DFT results

crystal  symmetry  case  functional  remark  result
Cu3AuSn6  R-3m  -  vdW-DF-C09  doubtful: it includes the strain energy of another functional's geometry  formation energy 0.01 eV/atom
AuSbSn  No. 216  -  PBEsol  -  volume 25.4 Å³/atom
BrHILu  No. 156  -  rev-vdW-DF2  -  formation energy -1.50 eV/atom
Al2Co8MoNb  No. 156  -  HSE06  -  density of states within about 0.4 eV of the Fermi level 0.365 states/eV per atom; spin polarisation near the Fermi level 1.52 %; largest spin moment on one atom 2.124 μB
In3Li  No. 221  -  SevenNet-l3i5 (machine-learned potential)  -  bulk modulus 33 GPa
Ag2BaGeSe2Te2  No. 42  lattice parameters set to BaAg2SiSe2Te2 values  HSE06  -  calculated band gap 0.87 eV
O3RbRu  No. 166  -  PBEsol  -  volume 15.0 Å³/atom
Ga2S3Te2  No. 12  -  r²SCAN+D3(BJ)  -  mean electron effective mass 0.39 m_e
S10SnZr4  No. 12  lattice parameters set to Zr4SnSe10 values  r²SCAN+D3(BJ)  -  mean distance to the nearest neighbour 2.571 Å; mean distance from the S site to its 3 nearest neighbours 2.601 Å
C7Si9  No. 160  -  rev-vdW-DF2  -  volume 11.7 Å³/atom
NbSi4Ti  No. 12  ε_biax = +3% in the (001) plane  MS2  -  density of states within about 0.4 eV of the Fermi level 0.427 states/eV per atom
GeNbSiZr  No. 47  ε_biax = -1% in the (100) plane  optB88-vdW  -  density of states within about 0.2 eV of the Fermi level 0.586 states/eV per atom; mean Fermi velocity 5.228 10⁵ m/s